Calculated properties

compound & space group & case & functional & remark & result \\
\hline
LaAu2ZnIn & P4/nmm & - & DFT (PBEsol) & doubtful & density of states within about 0.2 eV of the Fermi level 0.644 states/eV per atom \\
Sc3CuAu & P2/m & - & DFT (PBEsol) & - & density of states within about 0.2 eV of the Fermi level 1.050 states/eV per atom; shear modulus (Hill average) 33.10 GPa; Young's modulus (Hill average) 87.96 GPa; Poisson's ratio (Hill average) 0.329; longitudinal speed of sound in a polycrystal 4.478 km/s; transverse speed of sound in a polycrystal 2.261 km/s \\
Hf3Zr3PtSb2 & P-62m & +0.5% biaxial strain in the (11-20) plane & DFT (r2SCAN) & - & density of states within about 0.2 eV of the Fermi level 0.573 states/eV per atom; energy relative to the unstrained cell 0.767 meV/atom; mean in-plane stress, positive in tension 1.113 GPa \\
Sr2Mg5Si3 & P4mm & - & WC & - & density of states within about 0.2 eV of the Fermi level 0.279 states/eV per atom \\
Tm2O2Te & P-3m1 & - & DFT (PBEsol) & - & density of states within about 0.2 eV of the Fermi level 3.141 states/eV per atom; spin polarisation near the Fermi level -94.70 %; largest spin moment on one atom 1.599 μB \\
B5NAs4 & R3m & - & r²SCAN-L & - & density of states within about 0.2 eV of the Fermi level 0.029 states/eV per atom \\
B2 IrAl & - & - & GW (G₀W₀@PBE) & - & density of states within about 0.2 eV of the Fermi level 0.241 states/eV per atom \\
TiAg & Pm-3m & - & PBEsol+SOC & - & density of states within about 0.2 eV of the Fermi level 0.985 states/eV per atom; largest spin moment on one atom 0.673 μB; largest orbital moment on one atom, in size 0.003 μB; energy relative to the P4/mmm structure 71.90 meV/atom \\